Computed values

Formula, Symmetry, Method, Debye temperature from elastic constants [K]
ordered Mg0.25Cd0.25Hg0.5Te0.375Se0.625, I4mm, PET-OMat-S (machine-learned potential), 185.8
ordered Hf0.25Ti0.75ZrO, P3m1, MACE-MPA-0 (machine-learned potential), 447.3
Rb2CaSn2Se4, C2/m, PBEsol, 167.6
ordered Cd0.4Hg0.4Zn0.2Se, Cm, Stillinger-Weber (force field), 215.3